First-principles data

a free-standing (111) film of 8 cation layers cut from monoclinic (P21/c) HfO2, bare by PBEsol on r²SCAN+rVV10 geometries (remark: not checked against measurements) -> surface energy γ (mean of both faces) 1.4 J/m2, E_rel (reference: bulk monoclinic P21/c) 265.6 meV per cation, magnitude of the vacuum potential step across the slab 0.00 eV
bare TiN(100), MoOF4 adsorbed on a full inhibitor layer of butanethiol (bound by BuSH → C4H9S* + ½ H2; 5.6 per nm²), 1.78 nm² cell, gas at 10 Pa by transition-state theory on optB88-vdW//r²SCAN+rVV10 (remark: not checked against measurements; its electronic state is in doubt; the adsorbed precursor is ionized, so this holds only at about one per cell; the reference layer relaxed to a lower form; with estimated vibrations) -> log₁₀ of the equilibrium fractional surface coverage of the undissociated molecule at 400 °C, reactions excluded -7.3
elementary step cyclo[CCCH2CH2CCCH2CH]* + O* -> cyclo[CCCH2CHCCCHCH2]* + OH* on the Ir(211) surface by optB88-vdW//rev-vdW-DF2 (remark: not checked against measurements) -> ΔE_r (each adsorbed species calculated separately) 0.13 eV
isolated neutral Mg–Ag diatomic system, lowest electronic state found, positive if the Ag end is positive by scalar-relativistic r²SCAN -> permanent dipole moment (PDM) at R = 0.5 Å 1.03 D, permanent dipole moment (PDM) at R = 0.6 Å 0.82 D, permanent dipole moment (PDM) at R = 0.7 Å 1.15 D, permanent dipole moment (PDM) at R = 0.8 Å 1.73 D, permanent dipole moment (PDM) at R = 0.9 Å 2.04 D, permanent dipole moment (PDM) at R = 1 Å 0.13 D
H/Si(110) surface, H-covered everywhere but the reaction site, reaction SiH2Cl2(g) → SiHCl2* + H* (dissociative adsorption) at two top atoms that surface each other across a trough (bare Si and bare Si), 1.25 nm² cell by HSE06-D3(BJ)//r²SCAN+rVV10 (remark: not checked against measurements) -> E_ads before reaction (negative = bound) -0.46 eV, reaction energy from separated reactants to product -2.54 eV
the aqueous cleavage of the P-O bond of PO(OH)2-OPO(OH)2 (a cluster model of phosphosilicate glass) by HF2⁻, 3 further explicit waters, etchant at 1 mol/L, associative path by PBE0-D3(BJ)/SMD//B3LYP-D4 (remark: this method missed its lab check; the change with temperature is unreliable) -> log₁₀(k_TST/s⁻¹) per bond (80 °C, [etchant] = 1 M) -1.1
gaseous GeF2(NH2)2, name: diaminodifluorogermane by ωB97M-V//ωB97X-D3(BJ) (remark: not checked against measurements) -> vertical ionization energy 10.91 eV, AIE 9.93 eV, adiabatic electron affinity EA_ad 0.18 eV, negative-ion vertical detachment energy 2.48 eV
electron-impact ion-pair formation from gas-phase MoH2F2 giving rearranged MoH2F⁺ and F⁻ by CCSD(T)//ωB97X-D3(BJ) (remark: not checked against measurements; a ground state's spin is unsure) -> thermochemical threshold at 0 K 10.18 eV
Ge(111):H (1 H on each outermost Ge), recoil ejection of GeH from the surface, kick along the outward normal to the group GeH as a whole, which has 3 Ge-Ge bonds to the surface and whose Ge lies 1.55 Å below the highest atom, 1.25 nm² cell at 0 K, one trajectory after a recoil of 7.214 eV by r²SCAN molecular dynamics -> outward z-displacement of GeH at time 167.96 fs 3.51 Å
Al(N(CH3)2)I adsorbed on Al-terminated γ-TiAl(110) by RPBE//rev-vdW-DF2 (remark: the same calculation in rev-vdW-DF2 missed its lab check) -> formation energy w.r.t. Al(s) + CH4(g) + NH3(g) + HI(g) + H2(g) -0.15 eV
gas-phase reaction Ir(hfac)(CO)2 → Ir(CO)2 + hfac, hfac: hexafluoroacetylacetonato by r²SCAN-D4//PBE0-D3(BJ) (remark: not checked against measurements; spin-orbit coupling is treated only roughly) -> bond dissociation energy at 298 K (as an enthalpy) 464.0 kJ mol⁻¹
amorphous In-Ga-O with In:Ga = 3:1, O atom (neighbours Ga at 1.86 Å (which has 4 O), In at 2.09 Å (6 O), In at 2.15 Å (6 O); 3.41 Å from the defect) at an O vacancy (charge +2; the missing O was bonded to 3 In and 1 Ga; nearest metals In at 2.4 Å, In at 2.4 Å, In at 2.7 Å, Ga at 3.0 Å and Ga at 3.5 Å) by r²SCAN (remark: not checked against measurements; a learned potential made the glass; includes a lasting rearrangement of the glass; without the cell's charged background, about 0.2 eV higher per unit of positive charge; with the core hole its sign may differ) -> initial-state oxygen 1s core-electron binding energy minus its mean value in the film without defects -0.09 eV, initial-state contribution to the O 1s binding energy shift, referenced to the same atom with no defect present -0.72 eV
Gd-doped wurtzite AlN with Gd on 8.33% of cation sites, (0001) film at -2% biaxial strain, one quasi-random Al44Gd4N48 cell, single domain by r²SCAN (remark: not checked against measurements) -> piezoelectric modulus e33 1.18 C m⁻², piezoelectric modulus e31 -0.70 C m⁻², piezoelectric modulus e15 -0.49 C m⁻², substrate-clamped piezoelectric coefficient (e31,f) -1.07 C m⁻²
Si3Ge (P-4m2) with B on 4.17% of the Si sites (1.5×10²¹ cm⁻³), ordered alloy, periodic array of neutral dopants, site beside 4 Si, at the undoped r2SCAN lattice, site symmetry -42m, no spin-orbit coupling by r²SCAN (remark: the same calculation in HSE06 missed its lab check; another form is close in energy, and other methods may prefer it) -> computed change in E_g on adding as many holes to the undoped host in jellium 0.032 eV, hole optical effective mass (undoped host, same hole concentration, jellium background) 0.376 m_e, unscreened plasmon energy of the undoped host at matched hole density in a homogeneous neutralizing background 2.35 eV
4H-SiC, Fe_Si, 4H polytype, charge -2, spin 2, on the hexagonal site of Si, about Cs symmetry, nucleus: Fe with 4 C at 2.04 to 2.05 Å, part of the defect and with the most spin by r²SCAN on HSE06 geometries (remark: sensitive to the k-mesh) -> spin density integrated over the atom's Voronoi cell 3.325 electrons
Mo(cyclo[CCHCHCHCH]) adsorbed on Si-terminated hexagonal MoSi2(10-11) by rev-vdW-DF2 -> adsorbate net charge from Bader charge analysis -0.43 e, Δφ on adsorption at 1.07 nm² per adsorbate -0.81 eV, highest harmonic wavenumber of the adsorbate 3150 1/cm